DFT results

formula	symmetry	functional	result
Mg6PdPt	P4/mmm, tetragonal	r2SCAN meta-GGA	V/N 17.6 Å³/atom
Ba2Ni2S	R-3m, rhombohedral	r2SCAN+rVV10	V/N 25.4 Å³/atom
SrPbI4	Pmc21	r2SCAN+rVV10	frequency of the lowest-lying optical mode 17 cm-1; phonon ω_max 141 cm-1
ZrHg3Cd5	P31m	r2SCAN+rVV10	ρ 10.71 g/cm^3; decomposition energy (negative if stable) 91 meV/atom; energy of cohesion 1.65 eV atom⁻¹; density of states at the Fermi level 0.46 per eV per atom